PBEsol+DMFT run on TaMnNiRh intermetallic in I-4m2, +1.5% uniaxial deformation along [001] finished: largest lasting moment of a d shell in the paramagnet = 2.474 μB, largest instantaneous moment of a d shell = 2.933 μB
PBEsol+DMFT run on barium strontium rhodium hydride BaSrRhH5 in Imm2, -2.4% uniaxial deformation along [100] finished: largest lasting moment of a d shell in the paramagnet = 0.000 μB, largest instantaneous moment of a d shell = 1.018 μB
PBEsol+DMFT run on VNi7 in Fm-3m, +1% biaxial strain in the (001) plane finished: largest lasting moment of a d shell in the paramagnet = 0.340 μB, largest instantaneous moment of a d shell = 1.931 μB, mass enhancement of the quasiparticles = 1.833
PBEsol+DMFT run on CoNi4Al5 intermetallic in P3m1 finished: largest lasting moment of a d shell in the paramagnet = 0.552 μB, largest instantaneous moment of a d shell = 1.509 μB, mass enhancement of the quasiparticles = 1.590